Task: estimate the DFT-PBEsol result for a neutral V_Ge center (next to 1 Ge) in Ba5Ge3 in P4/ncc (32-atom cell).
Answer: density of states within about 0.4 eV of the Fermi level 0.646 states/eV per atom

Q: What does r2SCAN+rVV10 give for Zn substituting for Cu in CuAu-ordered CuInS2 in P-4m2 (1 in 8) (remark: doubtful: it includes the strain energy of another functional's geometry)?
A: The substitution energy is 0.23 eV.

Task: estimate the DFT-PBEsol result for a thin (11-20)-oriented layer of nickel selenide (about 10 Å thick, with Te for the outermost Se).
Answer: work function 4.59 eV

Task: estimate the DFT-PBEsol result for a neutral In vacancy (site 2 of 2) in ZnIn2Se4 in I-4 (under -1% of biaxial strain in the (001) plane, 35-atom cell).
Answer: mean outward shift of the defect site's first shell of neighbours -0.685 Å and largest shift of a host atom 0.881 Å